Simulation summary

Ru(0001) with a terrace O density of 1.0 per nm², etch step *RuO3 + *O → RuO4(g) (the Ru is an adatom, and takes O from the terrace), 1.01 nm² supercell / RPBE//r2SCAN+rVV10 (remark: not checked against measurements; a higher saddle may lie on the way; a structure isn't fully relaxed; its electronic state is in doubt; the saddle may be that of another motion) / reverse barrier (from an intermediate): -0.07 eV
Ir(111)-(2×2) with 0.25 ML of O in fcc sites, surface Ir atom (bonded to 9 Ir, and to O of the adsorbate; 1.2 Å below the adsorbate-free surface's top heavy atom) beside intact adsorbed H2O, coverage = 0.98/nm2 / RPBE ΔSCF on r2SCAN+rVV10 geometries / core-level Ir 4f7/2 binding energy (from the Fermi level, calibrated to one measured line): 60.44 eV / core-level Ir 4f7/2 binding-energy shift (relative to the substrate's own line): -0.37 eV
non-crystalline InGaZnO4, O atom (neighbours Ga at 1.84 Å (which has 4 O), Zn at 1.89 Å (3 O), Zn at 2.03 Å (4 O); 3.07 Å from the defect) at interstitial H (charge 0; as H on metal; nearest metals Zn at 1.7 Å, Zn at 1.7 Å, Ga at 3.1 Å, Ga at 3.2 Å and Zn at 3.4 Å) / HSE06 on r2SCAN geometries (remark: a learned potential made the glass; the structure isn't a minimum in HSE06; this form is never the stable one in HSE06) / isotropic ¹⁷O hyperfine coupling: -6.4 MHz / principal ¹⁷O hyperfine value (smallest in size): 8.8 MHz / principal ¹⁷O hyperfine value (middle in size): 9.5 MHz / principal ¹⁷O hyperfine value (largest in size): -37.6 MHz
YPb2 [Cmcm], r2SCAN structure, axes c < a < b / r2SCAN+SOC + Boltzmann transport with a constant relaxation time (remark: the same calculation in r2SCAN missed its lab check on Hall coefficients for a constant mean free path; a component's sign depends on the scattering that is assumed) / ordinary weak-field Hall coefficient at 295 K (negative if electron-like) (field along a): -0.900 ×10⁻¹⁰ m³/C / ordinary weak-field Hall coefficient at 295 K (negative if electron-like) (field along b): -0.316 ×10⁻¹⁰ m³/C / ordinary weak-field Hall coefficient at 295 K (negative if electron-like) (field along c): -1.50 ×10⁻¹⁰ m³/C / ordinary weak-field Hall coefficient at 295 K (negative if electron-like) (averaged over directions): -0.905 ×10⁻¹⁰ m³/C
isolated neutral S–Pb atom pair, lowest state found, impact parameter b = 0, vs. Ecm / scalar-relativistic PBE0 (remark: not checked against measurements) / distance of closest approach (at 300 eV): 0.855 Å / distance of closest approach (at 1000 eV): 0.614 Å / distance of closest approach (at 3000 eV): 0.4279 Å
zinc-blende AlP [F-43m], O on P's site, charge +1, O relaxed off the site, no free-carrier scattering, 1e20 defects/cm³ / r2SCAN + T-matrix and Boltzmann transport (remark: this method missed its lab check on dopants that give free carriers) / mean phonon-defect scattering rate from the mass change alone (1 THz): 0.010 ns⁻¹ / mean phonon-defect scattering rate from the mass change alone (1.5 THz): 0.053 ns⁻¹ / mean phonon-defect scattering rate from the mass change alone (2 THz): 0.18 ns⁻¹ / mean phonon-defect scattering rate from the mass change alone (3 THz): 1.2 ns⁻¹ / mean phonon-defect scattering rate from the mass change alone (4 THz): 5.7 ns⁻¹ / mean phonon-defect scattering rate from the mass change alone (6 THz): 15 ns⁻¹
dicobalt hexacarbonyl tert-butylacetylene adsorbed on Si(100)-(2×1), with one Cl on each dimer atom, coverage 0.42 × 10¹⁴ cm⁻², molecular state / r2SCAN+rVV10 in VASP (remark: not checked against measurements) / adsorption energy (negative if bound): -0.66 eV
2×1 Si0.25Ge0.75(001) with an adlayer of hydrogen everywhere but the reacting site, band of the rock of GeH3 bonded to Si (mixed with the motion of the slab's own bonds; 4 modes per cell) at the reacting site after the step Ge2H6(g) → GeH3* + GeH3* (at the two atoms of one dimer (bare Si and bare Si)), 2.5 nm² surface cell / r2SCAN+rVV10 (remark: the product may have lower forms) / harmonic wavenumber (intensity-weighted mean): 466 cm-1 / harmonic wavenumber with D in place of H: 378 cm-1
H interstitial at the a-SiO2/a-InGaZnO4 interface, structural model 2, amorphous SiO2 layer, 5.0 Å away from interface 2, bonded to 1 oxygen when the charge is +1 and to 1 silicon when it is -1 / HSE06 hybrid DFT (remark: one site in one model; this method missed its lab check) / effective correlation energy U (charge 0): -3.46 eV
Si dangling bond (three Si back bonds) near the interface of Hf0.5Zr0.5O2/SiO2/Si(001), 0.6 Å deep in Si, interface 1, top SiO2/Si(001) interface / TASK (remark: one site in one model; shallow levels aren't counted) / stable charge with the Fermi level at the VBM of Si: 0.00 e / stable charge with the Fermi level at the CBM of Si: -1 e
gaseous FeF / PBE0-D3(BJ) (remark: a ground state's spin is unsure) / dipole moment: 2.17 D / HOMO energy: -5.96 eV / calculated HOMO-LUMO gap: 2.97 eV / zero-point energy: 3.9 kJ/mol / standard entropy at 298 K: 241 J/(mol K) / harmonic wavenumber of the strongest infrared band: 658 cm-1
an extra Cu atom in hydrogenated amorphous silicon carbonitride (SiCN:H) with 21% H, charge +1, mean over cells' lowest sites / r2SCAN meta-GGA (remark: this method missed its lab check; the glass is a bond-switching model; the guest binds to a flaw of the glass in some cells) / distance from Cu to its nearest atom: 1.75 Å
S-substituted InP (F-43m, P-site dopant fraction 6.25%, dopant concentration 1.2×10²¹ cm⁻³), without spin-orbit coupling, r2SCAN+rVV10 cell size and shape kept as before doping, periodically spaced neutral dopants / TASK on r2SCAN geometries (remark: not checked against measurements; the sampled k-points may miss some valleys) / Fermi level above the conduction band edge (undoped host with as many electrons in jellium): 0.865 eV
c-BN, carbon on the boron site, charge state -1, C relaxed off-center / HSE06 hybrid DFT / distance from C to N (the nearest N among the neighbors of C and of its starting site): 1.47 Å / stretching force constant between C and N (the nearest N among the neighbors of C and of its starting site): 19.3 eV/Å² / distance from C to N (the 2nd to 3rd nearest N among the neighbors of C and of its starting site): 1.48 Å / stretching force constant between C and N (the 2nd to 3rd nearest N among the neighbors of C and of its starting site): 16.3 eV/Å² / distance from C to B (the nearest B among the neighbors of C and of its starting site): 1.61 Å / stretching force constant between C and B (the nearest B among the neighbors of C and of its starting site): 11.1 eV/Å²
methylated amorphous SiO2 (a model of SiOCH), with 2.8 Si-CH3 and 1.4 OH per nm², reaction OH* + PhCOOH → C7H5O2* + H2O (PhCOOH = benzoic acid), 1.45 nm² cell / r2SCAN+rVV10 (remark: one patch of a glass that a learned potential made; the slab may have a lower form) / length of the new Si-O bond in the product: 1.64 Å
3C-SiC, gadolinium on the silicon site / HSE06 hybrid DFT / distance from the Gd atom to its nearest neighbour, C (charge +1): 2.24 Å / displacement of the Gd atom from the lattice site (charge +1): 0.24 Å / distance from the Gd atom to its nearest neighbour, C (charge 0): 2.22 Å / displacement of the Gd atom from the lattice site (charge 0): 0.18 Å / distance from the Gd atom to its nearest neighbour, C (charge -1): 2.22 Å / displacement of the Gd atom from the lattice site (charge -1): 0.01 Å